Simulation summary

1. Co2ClF3 (P2/m): r2SCAN+U+rVV10 maximum local moment m_max 2.64 Bohr magnetons, magnetic polarization J 0.00 T, energy of the lowest non-ferromagnetic order relative to the ferromagnetic state -17 meV per magnetic atom